According to LAK on r2SCAN geometries, an In atom (neighbours O at 2.07, 2.10, 2.15, 2.16, 2.23 and 2.53 Å; nearest metal Ga at 2.96 Å; 4.64 Å from the defect) at an O vacancy (charge +1; the missing O was bonded to 2 In and 1 Ga; nearest metals In at 1.9 Å, In at 2.2 Å, Ga at 2.9 Å, Ga at 3.2 Å and Zn at 3.2 Å) in low-density a-InGaZnO4 (ρ = 5.53 g/cm³) (remark: a learned potential made the glass; this form is never the stable one in HSE06) has a local s spin magnetization inside the PAW sphere of 0.002 electrons, a p component of the local spin magnetization in the PAW sphere of 0.001 electrons and a local d spin magnetization in the PAW sphere of 0.001 electrons. At the LAK on r2SCAN geometries level, a Ga atom (neighbours O at 1.83, 1.86 and 1.86 Å; nearest metal In at 2.98 Å; 1.68 Å from the defect) at an O vacancy (charge +1; the missing O was bonded to 1 In and 2 Ga; nearest metals Ga at 1.7 Å, In at 1.8 Å, Ga at 2.8 Å, Zn at 3.3 Å and Ga at 3.4 Å) in amorphous oxide with a metal composition of In:Ga:Zn = 1:2:1 (remark: a learned potential made the glass; this form is never the stable one in HSE06) shows a local s spin magnetization inside the PAW sphere of 0.062 electrons, a p component of the local spin magnetization in the PAW sphere of 0.082 electrons and a local d spin magnetization in the PAW sphere of 0.010 electrons.